{"compound": "aqueous-phase hydrolysis of the Si-N linkage by H3O⁺ in the Si(CH3)2(NH2)-NHSiH3 cluster representing SiCN", "system": "3 extra explicit H2O, [etchant] = 1 M, associative pathway", "method": "r2SCAN-D4/SMD//B3LYP-D4", "remark": "this method missed its lab check", "G_rel of the product complex (25 °C, reference: infinitely separated reactants) [kJ mol⁻¹]": -59.8}
{"compound": "aqueous Si–O hydrolysis (cluster: Si(OH)3-OSiH3, model for: SiO2, reagent: H2O, assisting species: H3PO4)", "system": "3 extra explicit H2O, [etchant] = 1 M, associative pathway", "method": "LC-ωPBE-D3(BJ)/SMD//B3LYP-D4", "remark": "this method missed its lab check", "G_rel of the product complex (25 °C, reference: infinitely separated reactants) [kJ mol⁻¹]": 19.9}
{"compound": "reaction of the NH2O⁻ anion with Si(OSiH3)2F–OSiH3 (model compound for SiO2) that cleaves the Si–O linkage in water", "system": "3 extra explicit H2O, [etchant] = 1 M, associative pathway", "method": "r2SCAN-D4/SMD//B3LYP-D4", "remark": "this method missed its lab check", "G_rel of the product complex (25 °C, reference: infinitely separated reactants) [kJ mol⁻¹]": -26.3}
{"compound": "aqueous Si-N bond scission in SiF3-NHSiH3 (a cluster representing silicon nitride) by HF in the presence of H3O⁺", "system": "associative mechanism, 3 additional explicit waters, preformed etchant complex at 1 mol/L", "method": "PBE0-D3(BJ)/SMD//B3LYP-D4", "remark": "this method missed its lab check; a structure keeps a stray imaginary mode", "G_rel of the product complex (25 °C, reference: infinitely separated reactants) [kJ mol⁻¹]": -53.1}
{"compound": "the aqueous cleavage of the Si-N bond of Si(OPO(OH)2)(OH)2-NHSiH3 (a cluster model of nitride in phosphoric acid) by F⁻", "system": "3 further explicit waters, etchant at 1 mol/L, associative path", "method": "PBE0-D3(BJ)/SMD//B3LYP-D4", "remark": "this method missed its lab check", "G_rel of the product complex (25 °C, reference: infinitely separated reactants) [kJ mol⁻¹]": -76.5}
{"compound": "aqueous-phase oxidation of Ge(SiH3)(OH)2-SiH3 (a model cluster for SiGe) with H2O2 at the Ge-Si bond", "system": "3 additional explicit water molecules, 1 M etchant, stepwise oxidation", "method": "ωB97M-V/SMD//B3LYP-D4", "remark": "this method missed its lab check", "G_rel of the product complex (25 °C, reference: infinitely separated reactants) [kJ mol⁻¹]": -441.3}
{"compound": "Ge-Si bond oxidation in SiGe (modeled as a Ge(SiH3)(OH)2-SiH3 cluster) by peracetic acid (PAA) in aqueous solution", "system": "3 additional explicit water molecules, 1 M etchant, stepwise oxidation", "method": "r2SCAN-D4/SMD//B3LYP-D4", "remark": "this method missed its lab check", "G_rel of the product complex (25 °C, reference: infinitely separated reactants) [kJ mol⁻¹]": -434.9}
{"compound": "aqueous oxidation of the Si-As bond of SiH2(OH)-AsH2 (a cluster model of arsenic-doped silicon) by peracetic acid", "system": "3 additional explicit water molecules, 1 M etchant, stepwise oxidation", "method": "ωB97M-V/SMD//B3LYP-D4", "remark": "this method missed its lab check", "G_rel of the product complex (25 °C, reference: infinitely separated reactants) [kJ mol⁻¹]": -377.2}
{"compound": "aqueous-phase reaction of H3PO4 with the borosilicate glass cluster model Si(OH)3-OB(OH)3⁻ that breaks the Si–O bond", "system": "3 extra explicit H2O, [etchant] = 1 M, associative pathway", "method": "r2SCAN-D4/SMD//B3LYP-D4", "remark": "this method missed its lab check", "G_rel of the product complex (25 °C, reference: infinitely separated reactants) [kJ mol⁻¹]": -19.0}
{"compound": "reaction of the HF2⁻ anion with Si(NH2)3–N(CH3)SiH3 (model compound for SiCN) that cleaves the Si–N linkage in water", "system": "3 extra explicit H2O, [etchant] = 1 M, associative pathway", "method": "ωB97M-V/SMD//B3LYP-D4", "remark": "this method missed its lab check", "G_rel of the product complex (25 °C, reference: infinitely separated reactants) [kJ mol⁻¹]": -22.9}
{"compound": "acidic hydrolysis of Si(OH)2F-F with H3O⁺ in aqueous solution (Si–F bond scission)", "system": "3 extra explicit H2O, [etchant] = 1 M, associative pathway", "method": "DLPNO-CCSD(T)/CBS//B3LYP-D4 plus ωB97M-V/SMD solvation", "remark": "this method missed its lab check; probably too high, as the hydronium must stay beside the bond", "G_rel of the product complex (25 °C, reference: infinitely separated reactants) [kJ mol⁻¹]": 69.0}
{"compound": "NH3-facilitated splitting of the Si–N linkage of SiF3-NHSiH3 (a molecular model of silicon nitride) by water in aqueous media", "system": "3 extra explicit H2O, [etchant] = 1 M, associative pathway", "method": "LC-ωPBE-D3(BJ)/SMD//B3LYP-D4", "remark": "this method missed its lab check", "G_rel of the product complex (25 °C, reference: infinitely separated reactants) [kJ mol⁻¹]": -64.6}
{"compound": "aqueous cleavage of the B-N bond of B(NH2)(OH)-NHB(NH2)2 (a cluster model of boron nitride) by OH⁻", "system": "3 extra explicit H2O, [etchant] = 1 M, associative pathway", "method": "ωB97M-V/SMD//B3LYP-D4", "remark": "this method missed its lab check", "G_rel of the product complex (25 °C, reference: infinitely separated reactants) [kJ mol⁻¹]": -12.4}
{"compound": "In–As bond cleavage in In(OH)2(H2O)-AsH2 (a cluster model of InAs) by HCl in aqueous solution", "system": "with 3 extra waters treated explicitly, 1 mol L⁻¹ preassembled etchant, metal first coordinates the incoming group", "method": "PBE0-D3(BJ)/SMD//B3LYP-D4", "remark": "this method missed its lab check; includes the metal's uptake of water; the metal may hold too few waters", "G_rel of the product complex (25 °C, reference: infinitely separated reactants) [kJ mol⁻¹]": -12.0}
{"compound": "aqueous-phase oxidation of Ga(OH)2(H2O)-AsH2 (a model cluster for GaAs) with H2O2 at the Ga-As bond", "system": "3 additional explicit water molecules, 1 M etchant, stepwise oxidation", "method": "r2SCAN-D4/SMD//B3LYP-D4", "remark": "this method missed its lab check; includes the metal's uptake of water; the metal may hold too few waters", "G_rel of the product complex (25 °C, reference: infinitely separated reactants) [kJ mol⁻¹]": -317.0}
{"compound": "the aqueous cleavage of the Si-Ge bond of SiH(GeH3)(OH)-GeH3 (a cluster model of SiGe) by F⁻", "system": "3 further explicit waters, etchant at 1 mol/L, associative path", "method": "LC-ωPBE-D3(BJ)/SMD//B3LYP-D4", "remark": "this method missed its lab check", "G_rel of the product complex (25 °C, reference: infinitely separated reactants) [kJ mol⁻¹]": -36.3}
{"compound": "the aqueous cleavage of the Si-O bond of SiF3-OSiH3 (a cluster model of SiO2) by water (helped by H2SO4)", "system": "3 further explicit waters, etchant at 1 mol/L, its parts already together, associative path", "method": "r2SCAN-D4/SMD//B3LYP-D4", "remark": "this method missed its lab check", "G_rel of the product complex (25 °C, reference: infinitely separated reactants) [kJ mol⁻¹]": 31.6}
{"compound": "the aqueous cleavage of the Si-Si bond of Si(SiH3)(OH)2-SiH3 (a cluster model of silicon) by NH3", "system": "3 further explicit waters, etchant at 1 mol/L, associative path", "method": "ωB97M-V/C-PCM//B3LYP-D4", "remark": "this method missed its lab check", "G_rel of the product complex (25 °C, reference: infinitely separated reactants) [kJ mol⁻¹]": -55.7}
{"compound": "Ga–Sb bond cleavage in Ga(OH)2(H2O)-SbH2 (a cluster model of GaSb) by HCl in aqueous solution", "system": "with 3 extra waters treated explicitly, 1 mol L⁻¹ preassembled etchant, metal first coordinates the incoming group", "method": "ωB97M-V/SMD//B3LYP-D4", "remark": "this method missed its lab check; includes the metal's uptake of water; the metal may hold too few waters", "G_rel of the product complex (25 °C, reference: infinitely separated reactants) [kJ mol⁻¹]": -30.3}
{"compound": "the aqueous cleavage of the Si-Sb bond of SiH2(OH)-SbH2 (a cluster model of antimony-doped silicon) by F⁻", "system": "3 further explicit waters, etchant at 1 mol/L, associative path", "method": "r2SCAN-D4/SMD//B3LYP-D4", "remark": "this method missed its lab check", "G_rel of the product complex (25 °C, reference: infinitely separated reactants) [kJ mol⁻¹]": -38.0}
{"compound": "the aqueous cleavage of the Si-N bond of Si(NHSiH3)2F-NHSiH3 (a cluster model of silicon nitride) by water (helped by NH3)", "system": "3 further explicit waters, etchant at 1 mol/L, associative path", "method": "ωB97M-V/C-PCM//B3LYP-D4", "remark": "this method missed its lab check", "G_rel of the product complex (25 °C, reference: infinitely separated reactants) [kJ mol⁻¹]": 2.0}
{"compound": "Si–Si bond cleavage in the SiGeSn cluster model Si(SiH3)(SnH3)(OH)-SiH3 by F⁻ in aqueous solution", "system": "3 extra explicit H2O, [etchant] = 1 M, associative pathway", "method": "PBE0-D3(BJ)/SMD//B3LYP-D4", "remark": "this method missed its lab check", "G_rel of the product complex (25 °C, reference: infinitely separated reactants) [kJ mol⁻¹]": -31.7}
{"compound": "Ge–Sn bond cleavage in GeH2(OH)-SnH3 (a cluster model of GeSn) by HF in aqueous solution", "system": "3 extra explicit H2O, [etchant] = 1 M, associative pathway", "method": "PBE0-D3(BJ)/SMD//B3LYP-D4", "remark": "this method missed its lab check", "G_rel of the product complex (25 °C, reference: infinitely separated reactants) [kJ mol⁻¹]": 25.1}
{"compound": "the aqueous cleavage of the Si-H bond of Si-H at a corner of a ten-atom cage cut from silicon and capped with H, as on a (111) face (a cluster model of silicon) by F⁻", "system": "3 further explicit waters, etchant at 1 mol/L, associative path", "method": "r2SCAN-D4/SMD//B3LYP-D4", "remark": "this method missed its lab check", "G_rel of the product complex (25 °C, reference: infinitely separated reactants) [kJ mol⁻¹]": -3.5}